Calculated properties

- TiMoFe2As4 (Pm, no. 6), with the lattice vectors of CrMoFe2As4: HSE06 hybrid DFT total magnetic moment per atom 0.7 Bohr magnetons per atom
- LaCuCoP2 (I-4m2, no. 119): DFT (PBEsol) unit-cell parameter a 3.941 Å, cell length c 9.827 Å, D_calc 7.034 g/cm3, nearest-neighbor distance averaged over all atoms 2.446 Å
- C14H4S12 (P-1, no. 2), -1% biaxial strain parallel to (001): r2SCAN meta-GGA CBM effective mass 2.44 mₑ
- Mg6RhPt5 (Cmmm, no. 65): DFT (PBEsol) mean atomic volume 15 Å^3/atom
- CdZnGeSe4 (I-4), -4.5% biaxial strain in the (001) plane: DFT-LDA CBM effective mass 0.10 mₑ
- SrMg5Pb2O (Cm, no. 8): DFT-LDA mean density of states in a window of roughly ±0.2 eV centred on E_F 0.304 states/eV per atom
- Sn2MgO3 (Pmn21, no. 31), -1% biaxial strain parallel to (001): DFT (PBEsol) CBM effective mass 0.37 mₑ
- ordered AlP0.2Sb0.8 (R3m, no. 160), +0.5% biaxial strain parallel to (0001): DFT-LDA (remark: doubtful: the gap is so narrow that the bands may be inverted) CBM effective mass 0.13 mₑ
- Ta2NbIr3Ga3 (Ama2): DFT (PBEsol) E_f -0.6 eV per atom
- MgCdCoAs2O8 (P1, no. 1), +0.8% biaxial strain parallel to (001): DFT (PBEsol) maximum spin magnetic moment on a single atom 2.574 μB, strain energy 0.590 meV/atom, average of the two in-plane principal stresses (tension taken as positive) 1.228 GPa
- ZnSe (I4/mmm, no. 139): DFT-LDA mean density of states in a window of roughly ±0.2 eV centred on E_F 0.191 states/eV per atom, mean Fermi velocity ⟨v_F⟩ 3.964 10⁵ m/s
- Ruddlesden–Popper Sr4Cr3O10, +0.8% biaxial strain parallel to (001): DFT (PBEsol) (remark: not the ground state) total magnetic moment per atom 0.3 Bohr magnetons per atom
- WMoRu5Ag (Amm2, no. 38), +2.4% (001) biaxial strain, out-of-plane dimension fixed: r2SCAN meta-GGA nearest-neighbor distance averaged over all atoms 2.698 Å, minimum distance from Ru to its nearest neighbors 2.639 Å, longest Ru–neighbour distance in the first coordination sphere 2.886 Å
- NiZn (Pm-3m), on the lattice of NiNb: HISS computed band gap 0.0 eV
- Co4CuSn5 (P4/mmm, no. 123): optB86b-vdW computed band gap 0.0 eV
- Ga2Se2Te (I41md), -0.5% biaxial strain in the (100) plane: PBEsol+D3(BJ) computed smallest direct gap 1.722 eV